## amorphous In-Ga-Zn oxide (In:Ga:Zn = 2:1:1), Ga atom (neighbours O at 1.87, 1.93, 2.02, 2.03, 2.05 and 2.24 Å; nearest metal In at 2.83 Å), defect-free, quenched sample 1
HSE06 ΔSCF on r2SCAN geometries results
remark: not checked against measurements; a learned potential made the glass
ΔBE(Ga 2p) relative to the Ga mean in the defect-free film: -0.14 eV

## carbon diffusing along a symmetric Σ3 (112)[1-10] tilt grain boundary in BCC molybdenum
PBEsol results
remark: the same calculation in r2SCAN missed its lab check
activation enthalpy of diffusion in the [1-10] direction, including any defect formation enthalpy: 2.03 eV
activation enthalpy of diffusion in the [11-1] direction, including any defect formation enthalpy: 2.26 eV
activation energy in the easiest direction minus the bulk value: 0.70 eV
Q<sub>gb</sub> − Q<sub>v</sub> + E<sub>seg</sub> (minimum over directions, E<sub>seg</sub> < 0 for segregation): -0.63 eV

## clean C54 TiSi<sub>2</sub>(001) surface, C atom (bonded to 3 H and Pt; one of 2 alike) of intact adsorbed Pt(MeCp)Me3, coverage 0.64 per nm²
r2SCAN ΔSCF on r2SCAN+rVV10 geometries results
remark: not checked against measurements; the thin slab distorts; the surface is metastable, as it has a lower form; partly dissociated, with a bond stretched by over 18%; at best metastable, as a reacted form is lower
ΔE<sub>B</sub>(C 1s) relative to C bound to 3 H and Pt in Pt(MeCp)Me3 vapor, vacuum-referenced by adding the adsorbate-free surface's work function: -2.34 eV
initial-state part of the C 1s shift (relative to C bonded to 3 H and Pt in gaseous Pt(MeCp)Me3, after adding the adsorbate-free surface's work function): -0.13 eV
final-state (screening) part of the C 1s shift (relative to C bonded to 3 H and Pt in gaseous Pt(MeCp)Me3, after adding the adsorbate-free surface's work function): -2.21 eV

## isolated Cu adatom on Ru(0001) whose top layer contains Sb at a fraction of 1/4
transition-state theory on PBEsol results
remark: not checked against measurements; the added element's arrangement is assumed
single-path hopping rate in the most favorable direction at 25 °C: 400 s⁻¹
single-path hopping rate in the most favorable direction at 100 °C: 37000 s⁻¹
single-path hopping rate in the most favorable direction at 250 °C: 6.5e+06 s⁻¹
single-path hopping rate in the most favorable direction at 400 °C: 1.1e+08 s⁻¹

## glassy Ga<sub>2</sub>O<sub>3</sub>, O atom (bonded to 3 Ga; 2.82 Å from the defect) at an O vacancy (charge 0; the missing O was bonded to 4 Ga; nearest metals Ga at 1.4 Å, Ga at 2.0 Å, Ga at 2.1 Å, Ga at 2.2 Å and Ga at 3.4 Å)
r2SCAN results
remark: not checked against measurements; a learned potential made the glass; with the core hole its sign may differ
ΔE<sub>B</sub>(O 1s, initial state) with respect to the pristine-film O average: 0.24 eV
initial-state oxygen 1s core-electron binding energy minus that of the same atom without the defect: 0.20 eV

## gaseous Se(NCO)2, name: bis(isocyanato)selenium
ωB97M-V//ωB97X-D3(BJ) results
remark: not checked against measurements
vertical IP: 9.24 eV
IE_ad: 8.79 eV
VEA: 0.09 eV
EA (adiabatic): 2.22 eV
first VDE of the corresponding monoanion: 3.98 eV

## gas-phase reaction SiH3(NC4H8) → SiH3 + NC4H8, NC4H8: pyrrolidino
PBE0-D3(BJ) results
remark: not checked against measurements
BDE_298: 347.6 kJ/mol
entropy of reaction at 298 K and 1 bar: 164 J/(mol K)

## layered hexagonal (held flat) AlN with Sc on 50% of the cation sites, clamped to the wurtzite phase's (0001) plane at -2% biaxial strain, one quasi-random Al24Sc24N48 cell
r2SCAN+rVV10 results
ECN of Al: 3.5
mean bond length at Al sites: 1.861 angstrom
ECN of Sc: 4.3
mean bond length at Sc sites: 2.052 angstrom
ECN of N: 3.7
mean bond length at N sites: 1.941 angstrom

## Al3Nb (space group I4/mmm), interstitial Al, D022 structure
r2SCAN + defect scattering theory results
remark: not checked against measurements; only the initial slope, as a whole at.% may add far less; may not be converged with the cell's size; a host atom left its site as it relaxed
direction-averaged residual resistivity per atomic percent in the dilute limit: 92.9 μΩ cm per at.%
a-axis residual resistivity per atomic percent in the dilute limit: 94.8 μΩ cm per at.%
specific residual resistivity along the c axis (dilute limit): 89.2 μΩ cm per at.%

## an O vacancy in amorphous In-Zn oxide (In:Zn = 5:1), 174-atom sample no. 1
HISS + transition-state theory with r2SCAN prefactors results
remark: a learned potential made the glass; not checked against measurements
effective activation energy of defect diffusion, charge state +2, 100 to 400 °C: 1.14 eV
log10 of the diffusion prefactor in cm²/s (charge +2, 100 to 400 °C): -1.6

## InH<sub>2</sub>(PH<sub>3</sub>) + H⁻ channel of DEA to gaseous InH<sub>3</sub>(PH<sub>3</sub>)
ωB97M-V//ωB97X-D3(BJ) results
remark: not checked against measurements
reaction threshold energy from thermochemistry at 0 K: 2.37 eV

## indium gallium zinc oxide (InGaZnO<sub>4</sub>) (space group P2/m, monoclinic), complex of Sn substituting for In and a vacant O site, with its cations ordered, on the In site with 6 O neighbours at a mean 2.19 Å and the O site with 1 Ga + 3 In neighbours at a mean 2.15 Å, net spin 0 μB at charge +3 and 1 μB at charge +2, in a metastable form at charge +2
r2SCAN results
remark: one charge is never the lowest (negative U); the pair isn't bound at some charges; such values missed their lab check
relaxation energy in charge state +3, from the equilibrium geometry of charge state +2: 0.91 eV

## the gas-phase dissociative ionization e⁻ + SiFClI2 → SiClI2 + F⁺ + 2 e⁻
ωB97M-V//ωB97X-D3(BJ) results
remark: not checked against measurements
reaction threshold energy from thermochemistry at 0 K: 23.76 eV

## α-aluminum(III) oxide (space group R-3c, rhombohedral), Ce substituting for Al, charge +1, no free-carrier scattering, 1e20 defects/cm³, averaged over directions
r2SCAN + T-matrix and Boltzmann transport results
remark: this method missed its lab check on dopants that give free carriers; may not be converged in the phonon mesh
lattice thermal conductivity at 300 K with defect scattering from the mass difference only: 29.2 W/(m K)

## the aqueous equilibrium [WO3(OH)]⁻ + Cl⁻ + H2O + H⁺ ⇌ [WO2Cl(OH)2(H2O)]⁻
LC-ωPBE-D3(BJ)/SMD//B3LYP-D4 with no outer waters and a literature proton hydration energy results
remark: not checked against measurements, and ωB97M-V/SMD's mean absolute error on binding constants is 8.1 log units
decimal logarithm of the equilibrium constant K at 25 °C: 6.9

## the gas-phase ion-pair formation e⁻ + Si(SiMe3)Cl2 → SiCl2⁻ + SiMe3⁺ + e⁻
B2GP-PLYP-D3(BJ)//ωB97X-D3(BJ) results
remark: not checked against measurements
reaction threshold energy from thermochemistry at 0 K: 6.85 eV

## reaction AlH2(Me-amd)* → AlH(Me-amd)* + H* on Al-terminated RuAl(100), Me-amd: N,N'-dimethylacetamidinate
harmonic transition-state theory on rev-vdW-DF2 results
remark: this method missed its lab check on barriers
200 °C forward rate constant, log10(k/s⁻¹): 1.9
300 °C forward rate constant, log10(k/s⁻¹): 3.9
400 °C forward rate constant, log10(k/s⁻¹): 5.3
log₁₀(k_−1/s⁻¹), reverse step, per site with θ = 1 for each reacting adsorbate, T = 300 °C: 8.6
log10 γ at 300 °C, γ = reaction probability per gas-surface collision: 0.0

## rutile TiO2, (001) film at +1% biaxial strain, space group P42/mnm
LDA results
remark: not checked against measurements
calculated bandgap energy: 1.9 eV

## 6-atom Mo cluster on hydroxylated monoclinic HfO2(-111), with 2.3 terminal OH and 2.3 bridging OH per nm², lowest form found, unreacted with the surface
r2SCAN+rVV10 results
remark: this method missed its lab check; rests on an intact structure that is metastable against reacting with the surface
cluster binding energy per atom vs. separated adatoms on the surface (positive = bound): 2.23 eV
energy required to detach a single atom from the cluster onto the bare surface as an isolated adatom: 3.05 eV
energy per atom relative to the bulk metal: 2.43 eV
E<sub>b</sub> = (E<sub>slab</sub> + n E<sub>atom</sub> − E<sub>cluster</sub>/slab)/n: 3.55 eV
dissociation energy into adsorbed 4-atom and 2-atom clusters: 3.40 eV
dissociation energy into adsorbed 3-atom and 3-atom clusters: 3.76 eV

## 4H-carborundum, Be substituting for C, 4H polytype, quasi-cubic (k) C site, charge +4, Be relaxed off the site, like an interstitial beside a vacancy, no free-carrier scattering, 1e20 defects/cm³, 300 K, relaxation-time approximation
HSE06 (partly with r2SCAN force constants) + T-matrix and Boltzmann transport results
remark: the same calculation in r2SCAN missed its lab check on dopants that give free carriers; the defect's scattering is probably a little low; from a small supercell, whose images affect the defect strongly
upper cutoff frequency for 50% of the cumulative phonon thermal conductivity: 2.6 THz
mean free path below which phonons carry 50% of the heat: 2100 nm

## Si(111):H with one H per top Si, etch step (*Si)3SiH + Br2(g) → (*Si)2SiHBr + *SiBr (Br2 breaking the Si-Si back bond), 1.15 nm² cell
transition-state theory on r2SCAN+rVV10 results
remark: this method missed its lab check on barriers; a lower path may exist
base-10 logarithm of the forward rate per unoccupied site in s⁻¹, from the gas at 1 Torr, 25 °C: -9.2
base-10 logarithm of the forward rate per unoccupied site in s⁻¹, from the gas at 1 Torr, 250 °C: -4.3
base-10 logarithm of the forward rate per unoccupied site in s⁻¹, from the gas at 1 Torr, 600 °C: -1.6
log10(k/s⁻¹) from the adsorbed state at 25 °C: -3.3
log10(k/s⁻¹) from the adsorbed state at 250 °C: 3.5
log10(k/s⁻¹) from the adsorbed state at 600 °C: 7.0

## bare W(110), (cyclopentadienyl)tris(dimethylamido)hafnium adsorbed on a full inhibitor layer of butanal (bound by butanal → C4H7O* + ½ H2; 4.0 per nm²), less one molecule per cell,, 1.48 nm² cell
r2SCAN+rVV10 results
shortest distance from the molecule's H to the surface's W: 2.27 angstrom
precursor Hf height above the top non-hydrogen atom of the undisturbed layer: 1.4 angstrom
net charge of the adsorbed molecule by Bader charge analysis: 0.08 e

## polar orthorhombic (Pca21) HfO<sub>2</sub> with Sr on 3.12% of the cation sites and compensating vacancies on 1.56% of the O sites, (001) film at +2% biaxial strain, one quasi-random Hf31SrO63 cell, single domain, axis 1 the long one and 3 along the polarization as counted from fluorite
PBEsol results
remark: not checked against measurements
effective thin-film piezoelectric coefficient d<sub>33</sub>,f (substrate-clamped, along the surface normal): -6.06 pm/V

## hydroxylated ZrO<sub>2</sub> (monoclinic) (001), 7.5 bridging OH/nm^2, reaction O-H* + Hf(NMe2)4 → O-Hf(NMe2)3* + HNMe2 (first ligand exchange), 1.07 nm² cell
rev-vdW-DF2//r2SCAN+rVV10 results
remark: not checked against measurements; crowded by its periodic images
reactant adsorption energy (negative if bound): -1.61 eV